DFT results

a supported Pd_3 cluster on bare c-TaN(100) with a distorted substrate (most stable structure located, not reacted with the substrate) was studied in r2SCAN+rVV10 (remark: this method missed its lab check; the slab's magnetism may be an artefact; this method wrongly makes the bulk metal magnetic; a soft, vacancy-free slab, unlike the real crystal), where its energy per atom above the bulk-metal reference equals 0.70 eV.

Nb_5 cluster on monolayer WS2 (most stable structure located, not reacted with the substrate) was studied in rev-vdW-DF2 (remark: the same calculation in r2SCAN+rVV10 missed its lab check), where its energy per atom above the bulk-metal reference equals 2.42 eV and its splitting energy into 3-atom + 2-atom adsorbed clusters equals 3.73 eV.

5-atom Zn cluster on a free-standing MoS2 monolayer with 1/16 of the top-layer S atoms removed (most stable structure located, not reacted with the substrate) was studied in rev-vdW-DF2 (remark: the same calculation in r2SCAN+rVV10 missed its lab check; a cluster changed between flat and heaped in this method; the flat form isn't level), where its energy per atom above the bulk-metal reference equals 0.50 eV and its binding energy per atom relative to free atoms (positive = bound) equals 0.60 eV.

Within rev-vdW-DF2, Ti_2 supported on β-Si3N4 (10-10) with 4.5 NH2 per nm² and 4.5 NH per nm² (most stable structure located, not reacted with the substrate) (remark: the same calculation in r2SCAN+rVV10 missed its lab check; rests on an intact structure that is metastable against reacting with the surface; the flat form isn't level) is found to have an energy per atom above the bulk-metal reference of 2.87 eV and a binding energy per atom relative to free atoms (positive = bound) of 2.52 eV.

iridium cluster (n = 6) on a bare monoclinic-phase WO3(001) substrate (most stable structure located, not reacted with the substrate) was studied in rev-vdW-DF2 (remark: the same calculation in r2SCAN+rVV10 missed its lab check), where its energy per atom above the bulk-metal reference equals 2.25 eV, its binding energy per atom relative to free atoms (positive = bound) equals 5.45 eV, its splitting energy into 4-atom + 2-atom adsorbed clusters equals 2.91 eV and its splitting energy into 3-atom + 3-atom adsorbed clusters equals 4.21 eV.

Co3 supported on Si(100)-2×1 saturated with OH and H (one of each per dimer, all OH on the same side of the row) (lowest-energy isomer located, incl. any surface reaction) was studied in DFT (PBEsol) (remark: the same calculation in r2SCAN+rVV10 missed its lab check; may include a change of the surface itself; an atom lies within the surface; the lowest form lies wholly beneath the top layer; it reacts with the surface, and a lower structure may well be missing), where its energy per atom above the bulk-metal reference equals 0.78 eV and its binding energy per atom relative to free atoms (positive = bound) equals 5.04 eV.

Within RPBE, a 2-atom palladium cluster on oxygen-covered Mo(110) (1/2 monolayer, three-fold hollows, 2×1) (lowest-energy isomer located, incl. any surface reaction) (remark: the same calculation in r2SCAN+rVV10 missed its lab check; may include a change of the surface itself; it reacts with the surface, and a lower structure may well be missing; this method wrongly makes the bulk metal magnetic) is found to have an energy per atom above the bulk-metal reference of 0.08 eV.

molybdenum cluster (n = 5) on a bare IrO2(110) substrate (most stable structure located, not reacted with the substrate) was studied in RPBE (remark: the same calculation in r2SCAN+rVV10 missed its lab check; rests on an intact structure that is metastable against reacting with the surface; the thin slab distorts), where its energy per atom above the bulk-metal reference equals 0.81 eV, its binding energy per atom relative to free atoms (positive = bound) equals 4.84 eV and its splitting energy into 3-atom + 2-atom adsorbed clusters equals 0.36 eV.

Re_3 on OH-covered monoclinic HfO2(-111) (terminal OH: 2.3 nm⁻², bridging OH: 2.3 nm⁻²) (lowest-energy isomer located, incl. any surface reaction) was studied in r2SCAN+rVV10 (remark: this method missed its lab check; it reacts with the surface, and a lower structure may well be missing), where its energy per atom above the bulk-metal reference equals 3.37 eV and its binding energy per atom relative to free atoms (positive = bound) equals 4.59 eV.

Within rev-vdW-DF2, the Ti_6 cluster supported on bare rutile TiO2(110) (most stable structure located, not reacted with the substrate) (remark: the same calculation in r2SCAN+rVV10 missed its lab check; a larger cell may hold a lower, longer shape; rests on an intact structure that is metastable against reacting with the surface; depends on the slab's thickness) is found to have an energy per atom above the bulk-metal reference of 0.26 eV and a binding energy per atom relative to free atoms (positive = bound) of 5.13 eV.